crystal & case & functional & remark & optical charge transition level from -1 to 0 with respect to the VBM of single-layer MoS₂, positive upward [eV] & E_rel (q: -1 → 0, after the vertical transition) [eV] & mass-weighted distortion ΔQ (0/-1) [amu^½ Å] \\
\hline
interstitial O near the interface of amorphous Al2O3 on monolayer MoS2 & 0.2 Å into the monolayer MoS2 from interface 1, bonded to 1 S at charge 0, bonded to 1 Al + 1 S at charge -2 & HSE06+D3(BJ) & one site in one model; one charge is only metastable; includes a wider rearrangement of the stack; the defect moves or rebonds away from this site; not converged with the cell's size; this method missed its lab check; includes rebonding & 1.72 & 0.58 & 17.0 \\